DFT results

pentamagnesium digallide (001) in #15, 9.1-Å-thick slab; r2SCAN; workfunction 3.76 eV
TiPd2Sn, film, in (110) orientation,, with a thickness of about 9 Å; rev-vdW-DF2; workfunction 4.59 eV
Ta7Mo (11-20) in #166, 11.5-Å-thick slab; HSE06; workfunction 4.89 eV
V4C3 (11-20) in #166, 4.3-Å-thick slab; N12; workfunction 3.65 eV
ordered YTe0.5S0.5 (11-20) in #194, 10.0-Å-thick slab; LDA; workfunction 3.31 eV
Fe2Co3, film, in (0001) orientation,, approximately 8 Å thick, {111} in cubic notation, with nickel replacing the outermost cobalt; LDA; workfunction 4.75 eV
Ru2CoNiAl4 in I4/mmm, (100) surface, 10.4 Å film; r2SCAN; workfunction 4.84 eV
Zr6N2O (001) in #58, 4.9-Å-thick slab; PBEsol; workfunction 3.20 eV
Nb2Pt, (101) film, about 12 Å thick, with Hf for the outermost Nb; PBEsol; workfunction 4.05 eV
Pu2Ni2In (100) in #127, 3.5-Å-thick slab; PBEsol (remark: not the ground state); workfunction 2.91 eV
Ta3W2Mo (100) in #10, 8.4-Å-thick slab; r2SCAN; workfunction 3.87 eV
PtAuGa2, film, in (110) orientation,, ~9 Å thick, indexed on the ordered crystal's axes; PBEsol; workfunction 4.33 eV